{"formula": "Si2N2O", "sg": "Cmc21", "case": "vanadium (V, which isn't a vacancy) on Si's site, charge -1, spin 1, about C1 symmetry, nucleus: V with 1 O at 1.81 Å and 3 N at 1.92 to 1.95 Å, part of the defect and with the most spin", "xc": "HSE06", "remark": "transition-metal guests' couplings missed their lab check; the orbital term is left out, and may be large", "principal ⁵¹V hyperfine value (smallest in size) [MHz]": -54.2, "principal ⁵¹V hyperfine value (middle in size) [MHz]": -85.3, "principal ⁵¹V hyperfine value (largest in size) [MHz]": -155, "core-polarization part of the isotropic ⁵¹V hyperfine coupling [MHz]": -228}